We ran DFT (r2SCAN) on Mo→Rh substitution (Mo in place of Rh) at the Σ3 (112)[1-10] symmetric tilt GB in CsCl-structure RhAl (Rh substitutional site, 1.4 Å off the boundary plane, 1 solute/0.87 nm²) (remark: not checked against measurements) and found that its energy change on moving the solute from a substitutional site in bulk RhAl to the segregation site is 0.19 eV.